Calculated properties

Within DFT (PBEsol), CsRbK4Te2H2 (I4/mmm) is found to have an orientationally averaged effective hole mass (harmonic average) of 0.686 m0, a Voigt–Reuss–Hill shear modulus of 10.98 GPa, a VRH Young's modulus of 26.69 GPa, a highest phonon frequency at q = 0 for the cell used in the calculation of 860.7 cm^-1, a ν_VRH of 0.215 and a longitudinal sound speed in the polycrystalline material of 3.050 km s⁻¹.

Within r2SCAN meta-GGA, Sr3GeO (No. 74) is found to have an orientationally averaged effective hole mass (harmonic average) of 0.130 m0.

Within r2SCAN meta-GGA, Ca4NBiTe (No. 63) is found to have an orientationally averaged effective hole mass (harmonic average) of 0.272 m0.

Within optB88-vdW, PSeCl (P21/m) is found to have an orientationally averaged effective hole mass (harmonic average) of 1.063 m0.

ZnHfN2 (No. 122) was studied in TASK (remark: doubtful), where its orientationally averaged effective hole mass (harmonic average) equals 1.315 m0.

Ba2Y2Ag2SeS5 (No. 8) was studied in r2SCAN meta-GGA (remark: doubtful), where its orientationally averaged effective hole mass (harmonic average) equals 0.581 m0.

In2AsPSe8 (No. 1) was studied in vdW-DF-cx (remark: doubtful: the gap is so narrow that the bands may be inverted), where its orientationally averaged effective hole mass (harmonic average) equals 0.507 m0.

Ag2PbSiTe4 (No. 121) was studied in r2SCAN meta-GGA, where its orientationally averaged effective hole mass (harmonic average) equals 0.347 m0.

Within HLE17, InGaB2N4 (No. 121) is found to have an orientationally averaged effective hole mass (harmonic average) of 0.537 m0.

Within DFT (PBEsol), NaBa2TlI6 (R3) (remark: doubtful) is found to have an orientationally averaged effective hole mass (harmonic average) of 3.918 m0.

Au2Ga2Se3Te (C2) was studied in r2SCAN meta-GGA, where its orientationally averaged effective hole mass (harmonic average) equals 0.227 m0.

Within rMGGAC, KCsMg2As2 (P4mm) is found to have an orientationally averaged effective hole mass (harmonic average) of 0.739 m0.

Within r2SCAN meta-GGA, Zn5HgO6 (No. 12) (remark: doubtful: the gap is so narrow that the bands may be inverted) is found to have an orientationally averaged effective hole mass (harmonic average) of 0.996 m0.

Sc3HF2Br3I3 (No. 8) was studied in rVV10 (remark: doubtful), where its orientationally averaged effective hole mass (harmonic average) equals 0.660 m0.

Within r2SCAN+D3(BJ), AuN2Te (P-1) (remark: doubtful) is found to have an orientationally averaged effective hole mass (harmonic average) of 1.942 m0.

Within DFT (PBEsol), Hf2N2Se (No. 71) is found to have an orientationally averaged effective hole mass (harmonic average) of 0.366 m0, a Voigt–Reuss–Hill shear modulus of 62.19 GPa, a VRH Young's modulus of 161.6 GPa, a ν_VRH of 0.299 and a longitudinal sound speed in the polycrystalline material of 4.933 km s⁻¹.